First-principles data

Formula; Space group; Case; Method; V/N [Å3/atom]
PbSnCSe; R3m; -; DFT (LDA); 24.9
ordered In0.75Al0.25; P-6m2, hexagonal; -; DFT-PBE; 24.8
HfSi4C5; R3m, rhombohedral; -; DFT-PBE; 11.5
Li3Zr2Ir3B; R3m, rhombohedral; uniaxial strain ∥ [0001]: -2.25%; PET-OMAD-S (machine-learned potential); 13.6